First-principles data

Q: What does PBEsol give for N substituting for O (site 4 of 5) in LaP3O9 (C2221) (1 in 18) (remark: doubtful: differences from other cells or methods may come from unequal k-meshes, smearings or other settings)?
A: The largest spin moment on one atom is 0.279 μB.

Q: What does LDA give for a sheet of tetragonal FeTe (P4/nmm) (1 layer)?
A: The largest spin moment on one atom is 1.830 μB.

Task: estimate the PBE result for TiNi2AuZn2 (P4mm) (remark: doubtful).
Answer: largest spin moment on one atom 0.232 μB

Q: What does PBE give for an arsenic-for-selenium substitution in a sheet of SiSSe (1 out of 12)?
A: The largest spin moment on one atom is 0.112 μB.